Calculated properties

Compound; System; Functional; Bond length from In to the ligand's ring N [Å]; Shortest bond length from In to water [Å]; Longest bond length from In to water [Å]
[In(C2H3N3)(H2O)5]³⁺ in aqueous solution; "octahedral, singlet, ligand bound by 1 ring N, protonated at ring N; ligand, in any protonation state: 1,2,4-triazole"; B3LYP-D4/C-PCM with no outer waters; 2.194; 2.203; 2.220